Calculated properties

At the r2SCAN level, C on O's site next to N on O's site in monoclinic ZrO2 in P21/c (charge +1, at a 3-fold site of O, C1 symmetry, local vibrational mode: the only one, mainly a stretch of N-C) (remark: its lab check passed, but had no case like this) shows an isotope shift of the harmonic wavenumber (¹⁵N in place of ¹⁴N at the defect's N) of -21.7 cm-1 and an isotope shift of the harmonic wavenumber (¹³C in place of ¹²C at the defect's C) of -33.1 cm-1. At the r2SCAN level, a complex of a Nb substitutional on W and H in an interstitial position in 2H-WS$_{2}$ in P6$_{3}$/mmc (2H polytype, at the measured lattice, charge 0, C2v symmetry, local vibrational mode: the highest of 5) shows an isotope shift of the harmonic wavenumber (D in place of the defect's H) of -470.6 cm-1 and a harmonic H/D wavenumber ratio (D in place of the defect's H) of 1.410.